- ZrHfGe$_2$O$_8$ [I$\bar{4}$m2, tetragonal], -0.8% (100) biaxial strain: r²SCAN (remark: without LO-TO splitting) top optical phonon 931 cm-1
- Pt$_3$SSe$_5$ [P3m1, trigonal]: optPBE-vdW calculated band gap 0.00 eV